r2SCAN+U+rVV10 predicts that Br1 O1 Ti1 [Pmmn, no. 59] has a Curie Weiss temperature of -23 K. r2SCAN+U+rVV10 predicts that Cd2 Cl9 Mn1 Rb3 [P-3m1, no. 164] has a Curie Weiss temperature of -27 K. r2SCAN+U+rVV10 predicts that Sn2WF8 [C2/m] has a Curie Weiss temperature of 0.21 K. r²SCAN gives Ba1 Cr1 O6 Se1 [C2, no. 5] a Curie Weiss temperature of -44 K. r²SCAN gives Cr4AlB6 [Cmmm] a Curie Weiss temperature of 481 K. r²SCAN predicts that Sc1 Ti3 [Pmmn, no. 59] has a Curie Weiss temperature of 59 K. r²SCAN gives Ca2NiCoN2 [Pmmm] a Curie Weiss temperature of -690 K. r2SCAN+U predicts that F6 Li2 Mg1 Ni1 [R3, no. 146] has a Curie Weiss temperature of 0.007 K.